DFT results

Compound, Space group, Case, Functional, Remark, Result
O-vacancy defect near the interface of an amorphous HfO2 film on amorphous In3GaZn2O8, -, "5.1 Å into the amorphous HfO2 from interface 1, total charge +1, reaction: H in the O vacancy → the vacancy + H on a nearby anion", HSE06 + transition-state theory with a kT/h prefactor, one path at one site in one model; may include a change elsewhere in the stack; not checked against measurements, "decadic logarithm of the forward rate constant in 1/s, corrected for zero-point energy, at 125 °C -19.9; decadic logarithm of the forward rate constant in 1/s, corrected for zero-point energy, at 400 °C -6.2"
reaction NiCp2(g) + 2/3 Si3H8(g) → NiSi2(s) + 2 CpH(g) + 5/3 H2(g), -, -, ωB97M(2) with measured sublimation enthalpies and rev-vdW-DF2's formation energy of the solid, the same calculation in ωB97M-V missed its lab check, enthalpy of reaction at 298 K -1.47 eV
Pca2₁ Hf0.5Zr0.5O2 with 6.25% Si on the cation sites, -, "(001) film, -3% biaxial strain, Hf15Zr15Si2O64 SQS cell, homogeneous polarization switching via the tetragonal phase", HSE06 on r2SCAN+rVV10 geometries, not checked against measurements, ferroelectric switching energy barrier 80.6 meV per formula unit
an isolated pair of neutral F and V atoms, -, "lowest electronic state found, spin-unrestricted", scalar-relativistic r2SCAN, -, net number of unpaired electrons at 1 Å 2; net number of unpaired electrons at 1.1 Å 2; net number of unpaired electrons at 1.2 Å 2; net number of unpaired electrons at 1.3 Å 4; net number of unpaired electrons at 1.4 Å 4; net number of unpaired electrons at 1.5 Å 4
amorphous phase of In-Ga-Zn-O with 1:3:2 cation stoichiometry, -, "O atom (bonded to 1 In, 1 Ga and 1 Zn; to 1 In, 1 Ga and 2 Zn without the defect; 2.56 Å from the defect) at an O vacancy (charge 0; the missing O was bonded to 2 In, 1 Ga and 1 Zn; nearest metals In at 1.8 Å, In at 1.9 Å, Ga at 2.2 Å, Zn at 2.5 Å and Ga at 3.6 Å)", LAK on r2SCAN geometries, such values missed their lab check; a learned potential made the glass, electric quadrupole coupling constant C_Q of the O-17 nucleus 3.26 MHz
unmodified cobalt (0001), -, "ordered monolayer of the phosphonic acid C12H27O3P (R-PO(OH)2 → RPO3H* + ½ H2, R = dodecyl), 3.81 molecules/nm², 1 per cell", r2SCAN+rVV10 on rev-vdW-DF2 geometries, this kind of calculation missed its lab check; such changes were mostly too negative, work function shift ΔΦ on coating -1.56 eV
amorphous SiO2 with 4.1 OH per nm², -, "reaction O-H* + RuCpEt(CO)2 → O-Ru(C5H5)(CO)2* + C2H6 (RuCpEt(CO)2 = dicarbonyl(cyclopentadienyl)(ethyl)ruthenium), 1.45 nm² cell, gas at 10 Pa", transition-state theory on r2SCAN+rVV10, "this method missed its lab check on sticking probabilities; an approximate top, which may be no true saddle; one patch of a glass that a learned potential made; the slab has a lower form", "log10(r_net / s⁻¹) per site at 150 °C, competing reactions neglected -2.1; log10(r_net / s⁻¹) per site at 250 °C, competing reactions neglected -2.0; log10(r_net / s⁻¹) per site at 350 °C, competing reactions neglected -1.8; log10(r_net / s⁻¹) per site at 450 °C, competing reactions neglected -1.7"
low-density non-crystalline InGaZnO4 (mass density 5.24 g/cm³), -, "O atom (bonded to 2 In and 2 Ga; 2.92 Å from the defect) at an O vacancy holding one H (charge -1; as H on metal; the missing O was bonded to 2 In and 2 Zn; nearest metals Zn at 2.1 Å, In at 2.2 Å, In at 2.3 Å, Zn at 2.3 Å and Ga at 3.4 Å)", DFT (r2SCAN), "not checked against measurements; a learned potential made the glass; it may ionize in a larger cell; metals trap two of the electrons, and in HSE06 such forms are almost never as stable as charge +1; without the cell's charged background, about 0.2 eV higher per unit of positive charge; with the core hole its sign may differ", initial-state O 1s binding energy relative to the average for oxygen in the defect-free film 0.30 eV; initial-state O 1s core-level binding energy shift relative to the same atom in the defect-free structure -0.25 eV
clean TiSi2(001) with the C54 structure, -, "reaction Mo(NtBu)2(NMe2)2 → Mo(NtBu)(NMe2)2* + NtBu* (Mo(NtBu)2(NMe2)2 = bis(tert-butylimido)bis(dimethylamido)molybdenum), lateral cell area 1.57 nm², under 10 Pa of gas", transition-state theory on rev-vdW-DF2//r2SCAN+rVV10, this method missed its lab check on sticking probabilities; a lower path may exist; includes a rearrangement of the surface; other bonds change too; the adsorbed molecule has a nearly broken bond; the slab has a lower form; with estimated vibrations, "log10(r_net / s⁻¹) per site at 150 °C, competing reactions neglected 4.2; log10(r_net / s⁻¹) per site at 250 °C, competing reactions neglected 4.1; log10(r_net / s⁻¹) per site at 350 °C, competing reactions neglected 4.1; log10(r_net / s⁻¹) per site at 450 °C, competing reactions neglected 4.0"
unmodified tungsten (110), -, "ordered monolayer of the carboxylic acid C13H10O2 (R-COOH → RCOO* + ½ H2, R = biphenyl-4-yl), 4.04 molecules/nm², 2 per cell", optB88-vdW on rev-vdW-DF2 geometries, not checked against measurements, reaction energy per molecule relative to the uncoated surface and gas-phase molecules (negative = favorable) -3.11 eV
the gas-phase ion-pair formation e⁻ + Sr(allyl) → Sr⁺ + allyl⁻ + e⁻, -, -, r2SCAN-D4//ωB97X-D3(BJ), not checked against measurements, thermochemical threshold Eth(0 K) 6.87 eV
the gas-phase dissociative ionization e⁻ + BCl3(NH3) → BCl3 + NH3⁺ + 2 e⁻, -, -, CCSD(T)//ωB97X-D3(BJ), not checked against measurements, thermochemical threshold Eth(0 K) 11.14 eV
sapphire (Al2O3), -, "pair made of carbon substituting for oxygen and silicon substituting for aluminum, charge -1, C1 symmetry, atom: the defect's C, with 1 Si and 3 Al as neighbours", DFT (r2SCAN), -, "on-site IFC along the stiffest principal axis (rest of the lattice fixed) 48.2 eV/Å²; on-site force constant along the intermediate principal axis (all other atoms fixed) 33.8 eV/Å²; on-site IFC (softest axis, other atoms fixed) 17.0 eV/Å²"
LiCaGe2, Pnma, "relaxed using the r2SCAN functional, b the shortest axis and c the longest", HSE06 + Boltzmann transport with a constant mean free path, not checked against measurements, "relative resistivity change in a transverse magnetic field (orbital effect, averaged over three axes, B times mean free path of 100 T nm) 0.54 %; relative resistivity change in a transverse magnetic field (orbital effect, averaged over three axes, B times mean free path of 1000 T nm) 20 %; longitudinal orbital magnetoresistance Δρ/ρ at Bℓ = 100 T nm, averaged over three axes 0.19 %; longitudinal orbital magnetoresistance Δρ/ρ at Bℓ = 1000 T nm, averaged over three axes 5.3 %"
Ti5Si3, P63/mcm, stoichiometric crystal, r2SCAN + transition-state theory with r2SCAN vibrations, this method missed its lab check on diffusion in compounds; uses lower magnetic states in which it wasn't relaxed; a lower path may exist, "activation energy for net-transport (non-tracer) diffusion of Ti along the c axis at 300 °C 3.34 eV; base-10 logarithm of the net-transport diffusion coefficient of titanium along [001], as distinct from its tracer value, in cm²/s at 100 °C -45.4; base-10 logarithm of the net-transport diffusion coefficient of titanium along [001], as distinct from its tracer value, in cm²/s at 300 °C -29.7; base-10 logarithm of the net-transport diffusion coefficient of titanium along [001], as distinct from its tracer value, in cm²/s at 400 °C -25.4; Arrhenius pre-exponential term for net Ti transport diffusivity along [001], not tracer diffusivity 0.5 cm²/s; activation volume for net-transport (non-tracer) diffusion of Ti along the c axis -0.09 atomic volumes"
transition state for the oxidative addition reaction Co(CO)3 + HI → CoHI(CO)3 in the gas phase, -, doublet-state reaction, ωB97X-D3(BJ), -, absolute value of the imaginary frequency 412 cm⁻¹; total Hirshfeld charge of the reactant 1 fragment -0.14 e; net spin population on the first reactant fragment 0.99
dangling bond of N3≡Si• type near the Si3N4 interface with both polar faces of GaN, -, "1.0 Å into the amorphous Si3N4 from interface 2, the N face, (000-1), of GaN against Si3N4, total charge 0, reaction: Si-H + NH3 → Si-NH2 + H2", r2SCAN+rVV10 + transition-state theory with a kT/h prefactor, one path at one site in one model; not checked against measurements, "decadic logarithm of the forward rate constant in 1/s, corrected for zero-point energy, at 125 °C -10.2; decadic logarithm of the forward rate constant in 1/s, corrected for zero-point energy, at 400 °C -0.5; log10 of the backward rate constant in s⁻¹, including ZPE correction, at 125 °C -1.6; log10 of the backward rate constant in s⁻¹, including ZPE correction, at 400 °C 4.5"
ordered Sc0.125Al0.875N, Cm, "magnesium substituting for scandium, atomically ordered alloy", hybrid DFT (HSE06), not checked against measurements, zero-phonon transition energy for electron capture by the q = 0 defect 4.52 eV; relaxation energy for electron capture in charge state 0 0.73 eV; average phonon energy for electron capture in charge state 0 74 meV; lower-bound estimate of the Huang–Rhys parameter S for electron trapping in charge state 0 9.9; classical electron capture barrier for charge state 0 4.90 eV; photoluminescence peak energy for radiative recombination of a conduction-band electron with the defect in charge state 0 3.79 eV
a-Si3N4 with 4.3 NH2/nm² and 4.3 NH/nm², -, "tris(acetylacetonato)ruthenium adsorbed, in-plane cell area 2.33 nm²", transition-state theory on rev-vdW-DF2//r2SCAN+rVV10, not checked against measurements; one patch of a glass that a learned potential made; the slab has a lower form, Arrhenius activation energy of molecular desorption at 250 °C 0.88 eV; log10 k_des (k_des in s⁻¹) for desorption of the intact molecule at 150 °C 9.8; log10 k_des (k_des in s⁻¹) for desorption of the intact molecule at 250 °C 11.8
amorphous phase of In-Ga-Zn-O with 2:1:1 cation stoichiometry, -, "O atom (bonded to 3 In and 1 Ga; 3.42 Å from the defect) at an O vacancy (charge 0; the missing O was bonded to 3 In; nearest metals In at 1.7 Å, In at 1.9 Å, In at 2.3 Å, In at 3.1 Å and Ga at 3.3 Å)", DFT (r2SCAN), not checked against measurements; a learned potential made the glass; with the core hole its sign may differ, initial-state O 1s binding energy relative to the average for oxygen in the defect-free film -0.02 eV; initial-state O 1s core-level binding energy shift relative to the same atom in the defect-free structure -0.22 eV
the reaction Ir(MeCp)(chd)* + O* → Ir(MeCp)* + cyclo[CH(O)CHCH2CH2CHCH]* on Ir(111) precovered with 7.4 O per nm², -, "1.61 nm² cell, chd: 1,3-cyclohexadiene", rev-vdW-DF2, "this method missed its lab check on clean surfaces' barriers; an adsorbed state may be short-lived; the path may rise further; only an estimate, as no saddle converged", transition-state energy relative to the separately adsorbed reactants 1.37 eV
Si–C cleavage reaction SiF3–CH3 + F⁻ + NH4⁺ in water (cluster model of low-k OSG), -, "1 M pre-complexed etchant, +3 explicit H2O, associative route, alternative to the lowest route found", ωB97M-V/C-PCM//B3LYP-D4, this method missed its lab check, Δ‡G at 25 °C (greatest increase from the reactants or any preceding local minimum) 129.8 kJ/mol
H–Si(111) (one Si–H bond per top-layer atom), -, "Mo atom (in ClMoO2; bonded to 2 O and Cl, and to Si of the surface) of the adsorbed product of the step Si-H* + MoO2Cl2 → Si-MoO2Cl* + HCl, adsorbate coverage of 0.87 per nm²", r2SCAN on r2SCAN+rVV10 geometries, "the product may have lower forms; less sure, as electrons probably drifted into a level that the hole pulls down", q_Bader(Mo) with the core hole (hole charge included) 1.58 e; core-hole-induced increase in the adsorbate's Bader electron count (overestimates CT) 0.85
two-atom system of uncharged I and Cs in free space, -, "classical trajectories on the repulsive branch of the lowest potential curve found, at the stated c.m. energy", scalar-relativistic Hartree-Fock, not checked against measurements, cross section for momentum transfer at an energy of 100 eV 6.96 Å²; cross section for momentum transfer at an energy of 300 eV 4.15 Å²; cross section for momentum transfer at an energy of 1000 eV 2.23 Å²; cross section for momentum transfer at an energy of 3000 eV 1.17 Å²
Re(0001) with its terrace covered by 3.8 Br per nm², -, "etch step *ReBr2 + *Br → ReBr3(g) (the Re is an adatom, and takes Br from the terrace), 1.05 nm² slab cell", r2SCAN+rVV10, other bonds change too; the open-shell product is less sure, ZPVE correction to the reaction energy to the isolated products -0.03 eV
amorphous In-Zn oxide (In:Zn = 1:5), -, "Zn atom (neighbours O at 1.93, 1.94, 1.95 and 2.09 Å; nearest metal Zn at 2.68 Å; 3.91 Å from the defect) at interstitial H (charge +1; as a hydroxyl; nearest metals Zn at 2.4 Å, Zn at 2.5 Å, Zn at 2.6 Å, Zn at 2.6 Å and Zn at 2.7 Å)", LAK ΔSCF on r2SCAN geometries, "not checked against measurements; a learned potential made the glass; includes a lasting rearrangement of the glass; without the cell's charged background, about 0.2 eV higher per unit of positive charge", ΔBE(Zn 2p) relative to the Zn mean in the defect-free film -0.10 eV
shorted FeCAP made of (001)-oriented Pca21 Hf0.5Zr0.5O2 and Mo(110) electrodes, -, "8 cation planes thick, ordered alloy, bcc Mo strained to fit the film, abrupt single-domain model, polarization counted from cubic fluorite, with 1/2 O removed and 1/2 F added for each outermost cation at its top interface, polarized toward the top interface", PBEsol on r2SCAN+rVV10 geometries, not checked against measurements; includes any change in the interface's reconstruction, "energy change from the stoichiometric interface (relative to O2 and F2 at 0 K, uncorrected) 0.28 eV per O replaced"
gaseous [V(SH)4]2, -, -, r2SCAN-D4//PBE0-D3(BJ), a ground state's spin is unsure, energy of the broken-symmetry singlet relative to the triplet 1.6 kJ/mol
dissociative electron attachment to gas-phase SiCl3(NH2) forming NH2⁻ and SiCl3, -, -, PBE0-D3(BJ)//ωB97X-D3(BJ), not checked against measurements, thermochemical threshold Eth(0 K) 3.94 eV
Se-for-Zr substitution in a freestanding 1T-phase ZrSe2 monolayer, -, -, dielectric-dependent range-separated hybrid r2SCAN, such values missed their lab check, (-2/0) transition level above the valence band 1.54 eV; (-2/0) transition level below the conduction band 0.28 eV; ε(0/-2) vs. vacuum -4.95 eV
a 6-atom Sb cluster on monolayer MoS2, -, unreacted with the surface, DFT (PBEsol), the same calculation in r2SCAN+rVV10 missed its lab check; the flat form isn't level, energy of the heaped or upright form less the flat-lying form -1.86 eV
H_i near the interface of Si0.75Ge0.25 pseudomorphically grown on Si(001), -, "4.1 Å into Si0.75Ge0.25 from interface 1, bonded to 1 Ge + 1 Si at charge +1 and to 1 Si at charge -1", HISS, one site in one model; the same calculation in HSE06 missed its lab check, "disproportionation energy U_eff for 2 D^q → D^(q+1) + D^(q−1), q = 0 -0.38 eV"